Computed values

DFT (PBEsol) run on perovskite SrHfO₃ with 6 Sr replaced by Ca in a supercell of 8 formula units, single quasi-random supercell, zero stress (remark: not checked against measurements) finished: total energy relative to the perovskite end members (0.25 SrHfO₃ + 0.75 CaHfO₃) = 35.4 meV per formula unit